Simulation summary

Crystal	Space group	Method	Result	experimental value
BaCaZnP2	Cmc2_1	HSE	calculated smallest valence-to-conduction band separation at the same k-point 1.36 eV	-
gamma-copper(I) iodide	F-43m	HSE	calculated smallest valence-to-conduction band separation at the same k-point 2.71 eV	band gap 3.06 eV (sphalerite, 298 K)
MnAl2Te4	I-4	HSE	calculated smallest valence-to-conduction band separation at the same k-point 2.64 eV	-
CsCu2O(OH)	Cm	HSE	calculated smallest valence-to-conduction band separation at the same k-point 2.59 eV	-
NbNTeO7	C2	r²SCAN+D4	calculated smallest valence-to-conduction band separation at the same k-point 2.11 eV	-
1T-PtS2	P-3m1	r²SCAN	calculated smallest valence-to-conduction band separation at the same k-point 1.39 eV	-
NaAlTe2	I-42d	r²SCAN+rVV10	calculated smallest valence-to-conduction band separation at the same k-point 2.83 eV	-
Li3YBr4Cl2	C2	HSE	calculated smallest valence-to-conduction band separation at the same k-point 5.35 eV	-
lead metaborate (PbB2O4)	Pbcn	HSE	calculated smallest valence-to-conduction band separation at the same k-point 4.91 eV; calculated band gap with SOC 4.36 eV	-
LaZnGaO4	I-4	HSE	calculated smallest valence-to-conduction band separation at the same k-point 4.70 eV	-
RbCaI3	Cmcm	HSE	calculated smallest valence-to-conduction band separation at the same k-point 4.78 eV	-
rutile SnO2	P42/mnm	HSE	calculated smallest valence-to-conduction band separation at the same k-point 2.93 eV; calculated band gap with SOC 2.94 eV; volumetric mass density 6.94 g/cm3; formation energy with respect to competing phases -459 meV atom⁻¹	band gap 3.54 eV (tetragonal, 300 K), band gap 3.6 eV (tetragonal), density 6.95 g/cm³ (298 K)
K2Nb2WO9	P3m1	HSE	calculated smallest valence-to-conduction band separation at the same k-point 3.72 eV; calculated band gap with SOC 3.44 eV	-
Ca5As6P2	C2/m	HSE	calculated smallest valence-to-conduction band separation at the same k-point 1.65 eV	-
K2O	Fm-3m	HSE06+D3	calculated smallest valence-to-conduction band separation at the same k-point 4.01 eV; volumetric mass density 2.58 g/cm3; formation energy with respect to competing phases -247 meV atom⁻¹	density 2.32 g/cm³ (cubic, 298 K)
CuTe2I	P2_1/c	HSE	calculated smallest valence-to-conduction band separation at the same k-point 1.63 eV	optical gap 1.2 eV (single crystal, 298 K, spectral reflectance)
NaBe4TaO7	F-43m	HSE	calculated smallest valence-to-conduction band separation at the same k-point 5.81 eV	-
MgHg2Se3	P3m1	HSE	calculated smallest valence-to-conduction band separation at the same k-point 0.56 eV	-
AuAlS2	Ibam	HSE	calculated smallest valence-to-conduction band separation at the same k-point 2.48 eV	-
KPt5(CN)11	C2	HSE	calculated smallest valence-to-conduction band separation at the same k-point 4.20 eV; calculated band gap with SOC 3.87 eV	-
KGeClF2	P2_1/m	HSE	calculated smallest valence-to-conduction band separation at the same k-point 4.71 eV	-
LiMgAlO3	C2/m	HSE	calculated smallest valence-to-conduction band separation at the same k-point 7.72 eV; volumetric mass density 3.51 g/cm3; formation energy with respect to competing phases 15 meV atom⁻¹	-
Cs2AuCl4	Cmmm	HSE	calculated smallest valence-to-conduction band separation at the same k-point 0.98 eV	-
LuCuSe2	P3m1	HSE	calculated smallest valence-to-conduction band separation at the same k-point 2.43 eV; volumetric mass density 7.22 g/cm3; formation energy with respect to competing phases 5 meV atom⁻¹	LuCuSe2 (trigonal, P-3): density 7.35 g/cm³ (X-ray)
SrGeSeS	P2_1	HSE	calculated smallest valence-to-conduction band separation at the same k-point 1.91 eV	-
K2SiP2	Ibam	r²SCAN	calculated smallest valence-to-conduction band separation at the same k-point 2.06 eV	-
AgPb4Te4I	I4/m	HSE	calculated smallest valence-to-conduction band separation at the same k-point 1.57 eV	-
KSc(SO4)2	C2/m	r²SCAN	calculated smallest valence-to-conduction band separation at the same k-point 4.99 eV	-
Na4SnSe4	P-421c	HSE	calculated smallest valence-to-conduction band separation at the same k-point 2.48 eV	-
Ba3Ti3O6(BO3)2	P31m	HSE	calculated smallest valence-to-conduction band separation at the same k-point 4.61 eV	-
PbSnGe2Te4	R3m	HSE	calculated smallest valence-to-conduction band separation at the same k-point 0.88 eV	-
anti-Ruddlesden–Popper Ca4As2O	I4/mmm	HSE	calculated smallest valence-to-conduction band separation at the same k-point 2.20 eV	-